DFT results

- CaYPd5P2 [P4/mmm, #123]: DFT (r2SCAN) lightness in the CIE L*a*b* color space 81, CIELAB red-green coordinate a* -1, CIELAB b* 7, CIELAB chroma C* 7
- NaAg5F8 [C2, #5]: DFT (r2SCAN) formation energy -1.49 eV/atom
- TaNb2W2 [Cmcm, #63]: DFT (r2SCAN) average Bader volume of Ta 15.8 Å3, average Bader volume of Nb 15.2 Å3, average Bader volume of W 19.5 Å3
- RbTmTe4 [P4/nbm]: hybrid DFT (HSE06) (remark: 4f levels left out) calculated lowest direct bandgap 1.56 eV, calculated SOC-corrected band gap 0.56 eV, calculated direct band gap with SOC 1.49 eV